First-principles data

Compound & Space group & System & Functional & Near-Fermi-level density of states (DOS, window half-width ≈ 0.2 eV) [states/eV per atom] & Electron spin polarization in an energy window around E$_{F}$ [%] & Largest single-site spin moment (m$_{max}$) [μB] \\
\hline
VZr$_{3}$S$_{8}$ & R$\bar{3}$m & atomically thin sheet, 1-layer slab & DFT-LDA & 0.400 & 98.93 & 1.170 \\